crystal & symmetry & system & method & remark & result \\
\hline
Ba3GeO5 & I4/mcm & - & DFT-PBEsol & - & computed band gap 2.77 eV \\
MgZn$_3$Ge$_2$Si$_2$N$_8$ & P1 & - & PBEsol+D3 & - & electron effective mass 0.26 m_e \\
filled skutterudite LaFe$_4$P$_{12}$ & - & - & DFT-PBEsol & - & density of states within about 0.4 eV of the Fermi level 0.304 states/eV per atom \\
CuPt-type InGaAs$_2$(11$\bar{2}$0) & - & 4.2 Å film & PBE+D3 & - & ionization potential 5.22 eV \\
diamond-cubic Ge & Fd$\bar{3}$m & substitutional arsenic atom, 12.5% As & WC+SOC & - & density of states within about 0.4 eV of the Fermi level 0.315 states/eV per atom \\
MgTiCo6C2 & P4/mmm & neutral C vacancy, 40-atom cell, from the pure elements & DFT-PBEsol & doubtful & formation energy 0.34 eV \\
In$_2$SeS & P3m1 & - & r2SCAN+D3(BJ)-ATM & - & volume 28.1 Å³/atom \\
W$_2$MoSi$_6$ & I4/mmm & - & optB88-vdW & doubtful: it includes the strain energy of another functional's geometry & formation energy -0.17 eV/atom \\
HfTiS2Se2 & Pm & - & DFT-PBE & doubtful: it includes the strain energy of another functional's geometry & formation energy -1.30 eV/atom \\
SiSe$_2$ & C2/c & selenium-site chlorine, 1 in 24 & PBE+D3(BJ) & doubtful & net spin moment of the cell 0.327 μB; largest spin moment on one atom 0.036 μB \\
NiAl3 & Cmmm & Pd substituting for Ni, 25% Pd & DFT (LDA) & - & density of states within about 0.4 eV of the Fermi level 0.392 states/eV per atom \\
Co2CuS4 & Fd-3m & - & TPSS & doubtful: it includes the strain energy of another functional's geometry & energy of mixing from Co3S4 and Cu3S4 in the Fd-3m structure -146.4 meV/atom \\